Computed values

* Sc2Pd2AgAu in Amm2: LDA N(E) within ~0.4 eV of EF 0.544 states/eV per atom
* K2Li2SeTe in P4mm, -2.4% uniaxial strain along [110]: r²SCAN lowest optical phonon frequency at Γ (imaginary shown as negative) 79.29 1/cm, average electronic part of the relative permittivity 3.942, polarization-averaged long-wavelength refractive index 1.985
* Y3CuSnS7 in P63, +3% biaxial strain in the (0001) plane: r²SCAN+D3(BJ)-ATM calculated E_gap 2.1 eV
* Cd2Mg2SSe3 in Amm2: LDA (remark: doubtful: it includes the strain energy of another functional's geometry) ΔEf -0.9 eV per atom
* PbHgBr2I2 in C2/m: vdW-DF3-opt2 calculated E_gap 1.0 eV
* CMo2 in P-3m1, biaxially strained by +1.5% in the (10-10) plane: r²SCAN+rVV10 volume per atom 13 A^3/atom
* δ-Pd2Al3 in P-3m1, at 3 GPa: optB88-vdW volume per atom 16 A^3/atom
* CoB in Pnma, +3% biaxial strain in the (010) plane: BLYP N(E) within ~0.2 eV of EF 0.534 states/eV per atom, strain-induced change in total energy 17.08 meV/atom, mean in-plane stress σ∥ (positive = tensile) 10.96 GPa